DFT results

| Formula | Symmetry | Case | Theory | Result |
|---|---|---|---|---|
| cesium peroxide | Immm | - | r²SCAN | computed band gap 2.14 eV |
| cuprite (cuprous oxide) | - | (1 1 1) surface plane, 9.8 Å thick | MACE-MPA-0 (machine-learned potential) | surface energy 0.78 J/m² |